- (110)-oriented Cs₂Sb surface in No. 62, 8.8 Å film: PBEsol E_surf 0.25 J/m^2
- RbSbS₂ in No. 2, V(Rb)⁰ defect (site 1 of 2), 32-atom cell: HSE06 calculated max. energy gap near EF 1.668 eV, calculated energy gap between occupied and unoccupied states 0.694 eV, cell spin magnetic moment 1 Bohr magnetons, largest on-site spin moment 0.206 Bohr magnetons
- Si in Ia-3, Bi substituting for Si, 1 in 64: LDA (remark: doubtful: it includes the strain energy of another functional's geometry) energy of substitution 1.37 eV
- Pt2NiAg in R-3m: EAM (force field) (remark: without LO-TO splitting) highest phonon wavenumber at q = 0 (without LO–TO splitting) 254 cm-1
- Y2Rh3Sn5 in Cmc21, Cd substituting for Sn (site 2 of 5), 10% Cd: PBEsol average DOS within approximately ±0.4 eV of the Fermi level 0.500 states/eV per atom
- Mg2MnPd3 in P-3m1: r2SCAN (remark: not the ground state) min. optical phonon freq. at Γ (imag. as negative) 63.37 cm-1
- KHBr2 in P63/mmc, (11-20) surface, 7.7 Å film: HSEsol ionisation energy 7.02 eV
- Ti2SiAsTe2, neutral As-on-Ti antisite in a sheet, 24-atom cell: r2SCAN (remark: doubtful) workfunction 4.68 eV
- Sn₂ZrS₂Se₄ in No. 12, ultrathin sheet, 1 layer: HSE06+D3 electron affinity χ 5.37 eV
- AlAg in No. 227: r2SCAN average DOS within approximately ±0.4 eV of the Fermi level 0.329 states/eV per atom
- In₂Pd₄Ca, slab model of the (100) surface, about 12 Å thick (on the ordered crystal's own axes): PBEsol average DOS within approximately ±0.2 eV of the Fermi level 0.424 states/eV per atom
- La4AgZn3 in P4/mmm: r2SCAN+D3(BJ)-ATM+SOC average DOS within approximately ±0.4 eV of the Fermi level 0.923 states/eV per atom
- Ga₅PdSc₃ in No. 189, Pb(Ga) defect (12-fold site), 6.67% Pb: HSE06 average DOS within approximately ±0.4 eV of the Fermi level 0.249 states/eV per atom
- Pt₃RuZr₂Si₄ in No. 115, V(Pt)⁰ defect (5-fold site), 30-atom cell, from the pure elements: AM05 (remark: doubtful: it includes the strain energy of another functional's geometry) energy of formation 3.38 eV
- GaCo₃Y₄ in No. 25: PBEsol+DMFT long-time d-shell moment in the paramagnet (maximum over sites) 0.342 Bohr magnetons, largest instantaneous d-shell magnetic moment 1.459 Bohr magnetons, quasiparticle mass renormalization 1.382
- PbSn₂Sr₃Ba₃Ge₃ in No. 5: AM05 average DOS within approximately ±0.4 eV of the Fermi level 0.408 states/eV per atom